Computed values

Within ωB97X-D3(BJ), gaseous PCl2(NiPr2)⁺ (doublet, cation of: dichloro(diisopropylamino)phosphine) (remark: the ion is at best metastable) is found to have a Hirshfeld charge on the P atom of 0.39 e, a least positive Hirshfeld charge on one Cl atom of 0.08 e, a most positive Hirshfeld charge on one Cl atom of 0.09 e, a Hirshfeld charge on the diisopropylamido ligand of 0.44 e, a Hirshfeld spin population on the P atom of 0.37 and a lowest Hirshfeld spin population on one Cl atom of 0.10.